DFT results

Task: estimate the LC-ωPBE-D3(BJ)/SMD//B3LYP-D4 result for the aqueous oxidation of the Si-Ge bond of SiH2(GeH3)-GeH3 (a cluster model of SiGe) by HO2⁻ (3 further explicit waters, etchant at 1 mol/L, multistep oxidation) (remark: this method missed its lab check; ωB97M-V's barriers for Ge and SiGe are far above those from measured etch rates).
Answer: Gibbs free energy barrier at 25 °C (largest rise from the reactants or any preceding minimum) 84.6 kJ mol⁻¹ and log10 of the Eyring rate constant per bond (s⁻¹) at 25 °C and 1 M etchant -2.0

Q: What does scalar-relativistic CCSD(T) give for an isolated neutral Sb–Re atom pair (pair energy minus the sum of the isolated-atom energies, lowest state found) (remark: not checked against measurements; lacks spin-orbit coupling, which matters here)?
A: The interatomic potential energy U(r) at r = 1.8 Å is 7.852 eV, the interatomic potential energy U(r) at r = 2 Å is 1.327 eV and the interatomic potential energy U(r) at r = 2.2 Å is -1.018 eV.

Task: estimate the ωB97M-V/SMD//B3LYP-D4 result for the reaction in water in which HO2⁻ retains its O–O bond while cleaving the Hf–O bond of a Hf(OH)3-OHf(OH)3 cluster used to model HfO2 (extra explicit waters: 3, etchant: 1 M, path: new group binds to the metal first) (remark: this method missed its lab check; the metal has fewer neighbors than in many solids, so may react far more easily than its film; the metal may hold too few waters; ωB97M-V's barriers on metals are below measured ones; forms with a further bridge, which can be much lower, were left out).
Answer: Gibbs free energy barrier at 25 °C (largest rise from the reactants or any preceding minimum) 60.2 kJ mol⁻¹ and log10 of the Eyring rate constant per bond (s⁻¹) at 25 °C and 1 M etchant 2.3

Task: estimate the ωB97M-V//ωB97X-D3(BJ) result for the gas-phase dissociation MoCl2(PMe3)2⁺ → MoCl2(PMe3)⁺ + PMe3 (remark: not checked against measurements; a ground state's spin is unsure).
Answer: 0 K dissociation energy 2.37 eV

Q: What does DFT (r2SCAN) give for a Ga atom (bonded to 5 O; to 4 O without the defect; 3.29 Å from the defect) at interstitial H (charge -1; as a hydroxyl; nearest metals In at 2.6 Å, Ga at 2.6 Å, In at 2.6 Å, Ga at 2.9 Å and Ga at 3.3 Å) in amorphous multicomponent oxide with In, Ga and Zn cations in a mole ratio of 1:2:1 (remark: such values missed their lab check; a learned potential made the glass; metals trap two of the electrons, and in HSE06 such forms are almost never as stable as charge +1; includes a lasting rearrangement of the glass)?
A: The ⁷¹Ga quadrupolar coupling constant C_Q is -13.8 MHz and the electric field gradient asymmetry parameter is 0.50.

Task: estimate the rev-vdW-DF2 result for an ordered monolayer of the sulfonic acid C12H26O3S (R-SO3H → RSO3* + H*, R = dodecyl, H* on a surface anion) on clean monoclinic WO3(001) (1.84 molecules/nm², 1 per cell) (remark: not checked against measurements; protons moved, so the layer isn't quite the equation's product).
Answer: SAM formation energy per molecule vs the unfunctionalized surface and gas-phase precursor (negative if exothermic) -2.10 eV and areal reaction energy ΔE/A (uncoated surface and gas as reference, ΔE < 0 favorable) -3.9 eV/nm²

Q: What does hybrid DFT (HSE06) give for P on Ge's site next to interstitial H in diamond-cubic Ge [Fd-3m] (in its lowest form at each charge)?
A: The relaxation volume in charge state 0 is 1.9 Å3, the formation energy sensitivity to equibiaxial tensile strain in the (001) plane for the defect with charge 0, ∂E_form/∂ε is -11 meV/%, the strain sensitivity of the defect formation energy under [110] uniaxial tensile stress, signed minimum over orientations (q = 0) is -23 meV/% and the dE_f/dε for uniaxial stress ∥ [110] (ε > 0 in tension, q = 0, max. over orientations) is 12 meV/%.

Task: estimate the hybrid DFT (HSE06) result for a substitutional nitrogen impurity (N_O) in an amorphous oxide of In and Ga in the atomic ratio 2:1 (site: O, original bonds: O–Ga 1.85 Å, O–Ga 1.87 Å, O–In 2.30 Å) (remark: a learned potential made the glass; not checked against measurements, and a related check on crystals missed; a single hole may be bound too weakly; one site in one model; may include the glass's own relaxation).
Answer: Ec − ε(0/+) 0.68 eV, Ec − ε(-/0) 0.27 eV, ε(0/+) − Ev 1.71 eV and ε(-/0) − Ev 2.11 eV

Task: estimate the r²SCAN+rVV10//rev-vdW-DF2 result for the reaction ring-C6* → chain-C6* on Al/Ir-terminated IrAl(110) (chain-C6: a chain of bare carbon atoms, ring-C6: a ring of bare carbon atoms) (remark: the same calculation in rev-vdW-DF2 missed its lab check).
Answer: activation energy from the adsorbed reactant 0.55 eV

Q: What does transition-state theory on r²SCAN+rVV10 give for the reaction RuO4 → RuO4* (in which the surface's Si-N bond parts) at a full inhibitor layer of butyltrihydroxysilane (bound by Si(nBu)(OH)3 + NH2* → SiC4H11O3* + NH3; 3.4 per nm²), less one molecule per cell, on a-Si3N4 with 4.3 NH2/nm² and 4.3 NH/nm² (1.16 nm² supercell, gas pressure 10 Pa) (remark: not checked against measurements; a structure isn't fully relaxed; from a constrained structure, not a true saddle; its edge-sharing tetrahedra may be unusually reactive; one patch of a glass that a learned potential made; other bonds change too; the final products' energy is unknown; the reference layer relaxed to a lower form; the slab has a lower form; with estimated vibrations)?
A: The common logarithm of the net per-site reaction rate in s⁻¹ at 150 °C, competition from other reactions ignored is -41.9, the common logarithm of the net per-site reaction rate in s⁻¹ at 250 °C, competition from other reactions ignored is -33.7 and the common logarithm of the net per-site reaction rate in s⁻¹ at 350 °C, competition from other reactions ignored is -28.1.

Q: What does transition-state theory on rev-vdW-DF2//r²SCAN+rVV10 give for the reaction Ru(EtCp)2 → C14H17Ru* + H* (by C-H scission, on the surface's metal atoms; Ru(EtCp)2 = bis(ethylcyclopentadienyl)ruthenium) on clean TiN(100) (1.16 nm² supercell, gas pressure 10 Pa) (remark: this method missed its lab check on sticking probabilities; crowded by its periodic images)?
A: The common logarithm of the rate coefficient for the reverse process (per second) at 250 °C is 7.0 and the decadic logarithm of the reaction probability per incident molecule at 250 °C is -8.6.

Task: estimate the PBE0-D3(BJ)//ωB97X-D3(BJ) result for gaseous IrCp2 (name: bis(cyclopentadienyl)iridium) (remark: not checked against measurements).
Answer: IE_v 4.52 eV, AIE 4.01 eV, EA_ad 0.43 eV and negative-ion vertical detachment energy 1.23 eV

Task: estimate the rev-vdW-DF2//r²SCAN+rVV10 result for the reaction OH* + BuNH2 → C4H10N* + H2O (BuNH2 = butylamine) on a-Al2O3 slab with 7.2 surface OH per nm² (slab cell with a surface area of 1.11 nm²) (remark: r2SCAN+rVV10 missed its lab check on barriers; one patch of a glass that a learned potential made; the slab has a lower form).
Answer: reaction barrier from the adsorbed state 1.64 eV and TS energy relative to separated reactants 0.06 eV

Task: estimate the RPBE-D3//r²SCAN+rVV10 result for ZrCl4 adsorbed at the bare (10-10) facet of GaN (1.01 intact molecules per nm²) (remark: not checked against measurements).
Answer: adsorption energy (negative if bound) -3.53 eV

Task: estimate the optB88-vdW//rev-vdW-DF2 result for scission of CH3CH* into CH3C* and H* on the (011) face of PtSi terminated by Si (axes b < a < c) (remark: not checked against measurements; the surface itself rearranges).
Answer: reaction energy with each species adsorbed separately 0.28 eV

Q: What does PBEsol + Boltzmann transport with a constant relaxation time give for YPd2Sn [Fm-3m] (r2SCAN structure) (remark: the same calculation in r2SCAN missed its lab check on Hall coefficients for a constant mean free path; the lattice has imaginary phonons at 295 K in one or more functionals)?
A: The weak-field ordinary Hall coefficient at 295 K is 4.15 ×10⁻¹⁰ m³/C.